Calculated properties

## GaNi (space group P2_13, #198)
GGA-PBEsol results
calculated density: 8.78 g/cm³
formation energy ΔE_cp relative to the most competing phases: -6 meV atom⁻¹
DOS at the Fermi level: 0.35 per eV per atom

## Ba3Li4KH11 (space group P2_12_12_1, #19)
r²SCAN results
calculated density: 3.14 g/cm³
formation energy ΔE_cp relative to the most competing phases: 33 meV atom⁻¹
cohesion energy: 2.59 eV/atom

## CrIn3Mg2S8 (space group R-3m, #166)
r²SCAN results
calculated density: 3.86 g/cm³
formation energy ΔE_cp relative to the most competing phases: 18 meV atom⁻¹
cohesion energy: 3.77 eV/atom

## Ag2Ta2Se5 (space group P21/c)
r2SCAN+rVV10 results
calculated density: 8.07 g/cm³
formation energy ΔE_cp relative to the most competing phases: 27 meV atom⁻¹
cohesion energy: 4.70 eV/atom
DOS at the Fermi level: 0.36 per eV per atom

## RuCa3O5 (space group P-1, #2)
r²SCAN results
calculated density: 4.28 g/cm³
formation energy ΔE_cp relative to the most competing phases: 55 meV atom⁻¹
cohesion energy: 5.50 eV/atom
DOS at the Fermi level: 0.09 per eV per atom

## MoV2O7 (space group P2_1/c, #14)
r2SCAN+U+rVV10 results
calculated density: 4.79 g/cm³
formation energy ΔE_cp relative to the most competing phases: 33 meV atom⁻¹

## Sc3CuO6 (space group R3, #146)
r²SCAN results
calculated density: 4.39 g/cm³
formation energy ΔE_cp relative to the most competing phases: 98 meV atom⁻¹
cohesion energy: 6.25 eV/atom

## Sn2Al2O5 (space group P2/c, #13)
r²SCAN results
calculated density: 5.02 g/cm³
formation energy ΔE_cp relative to the most competing phases: 47 meV atom⁻¹
cohesion energy: 5.52 eV/atom

## UAgSmO5 (space group P2_1/c, #14)
r2SCAN+rVV10 results
calculated density: 8.30 g/cm³
formation energy ΔE_cp relative to the most competing phases: 21 meV atom⁻¹

## Th4NiN4 (space group P4/nmm, #129)
r²SCAN results
calculated density: 11.48 g/cm³
formation energy ΔE_cp relative to the most competing phases: 71 meV atom⁻¹
cohesion energy: 6.78 eV/atom
DOS at the Fermi level: 0.35 per eV per atom

## KCN (space group R3m)
r²SCAN results
calculated density: 1.87 g/cm³
formation energy ΔE_cp relative to the most competing phases: 150 meV atom⁻¹
cohesion energy: 4.77 eV/atom
experiment: KCN (Fm-3m): density 1.55 g/cm³

## HfSe (space group R-3m, #166), without spin polarization
r2SCAN+rVV10 results
calculated density: 8.71 g/cm³
cohesion energy: 5.63 eV/atom
DOS at the Fermi level: 0.762 per eV per atom